First-principles data

o-hafnium oxide (space group Pca2<sub>1</sub>, No. 29), Zr<sub>Hf</sub>–F<sub>O</sub> center, most stable geometry for each charge state
functional: DD-r2SCAN
remark: not checked against measurements
(1+/0) level relative to the valence band maximum: 5.77 eV
shift per unit pressure of the (+1/0) defect level measured from the valence band edge, E<sub>T</sub> − E<sub>V</sub>: 18 meV/GPa
d[E<sub>C</sub> − ε(+1/0)]/dP: -7 meV/GPa